DFT results

1. CoAuSe4 (P2/m): r²SCAN calculated band gap in the presence of spin-orbit coupling 0.00 eV
2. V6CoPt (Pm-3): r²SCAN μ_0M 0.091 T, spin polarization at the Fermi level 36 %
3. La4Ni2In3 (P2/m): r²SCAN elastic constant C11 96.1 GPa, elastic constant C12 36.8 GPa, elastic constant C13 37.7 GPa, elastic constant C22 78.3 GPa, elastic constant C23 45.7 GPa, elastic constant C33 65.1 GPa
4. C14H9Cl2NO (P21): HSE calculated E_g^dir 4.59 eV, calculated band gap in the presence of spin-orbit coupling 4.57 eV
5. CeRh2Ge2 (I4/mmm): r²SCAN partial DOS of Ce 5d states at E_F per eV and Ce atom 0.79, partial DOS of Ce 4f states at E_F per eV and Ce atom 1.01, partial DOS of Rh 4d states at E_F per eV and Rh atom 0.61, partial DOS of Ge 4s states at E_F per eV and Ge atom 0.021, partial DOS of Ge 4p states at E_F per eV and Ge atom 0.30
6. Nd6RuBr10 (P-1): r²SCAN+rVV10 ΔE_f -1.8 eV atom⁻¹
7. Na2ErBiS4 (P2/m): r²SCAN m_h* (3° from a) 0.33 m₀, hole effective mass along [010] 1.6 m₀, hole effective mass at 3° from the normal to the ab plane 2.0 m₀
8. La2Co9Al (Cmmm): r²SCAN calculated E_g 0.0 eV
9. Ba2Cu3AgSb4 (P-4m2): r²SCAN+rVV10 total DOS at the Fermi energy calculated with SOC 0.34 per eV per atom
10. HoAuIn (P-62m): r²SCAN indium 5p occupation number per atom 2.4, band center ε_5p − E_F of occupied In states -2.88 eV
11. SrPd4GaSn2 (R-3m): r²SCAN unscreened free-electron (Drude) plasma energy 5.50 eV, smallest eigenvalue of the unscreened plasma frequency tensor 3.32 eV, lowest plasmon energy 11.94 eV, −ε_1/ε_2 at 633 nm 0.50, solar-weighted absorptance of an optically thick sample 36 %, light transmittance τ_v of a 10 nm layer 38 %
12. Y5ScS6 (C2/m): r²SCAN elastic constant C46 37.0 GPa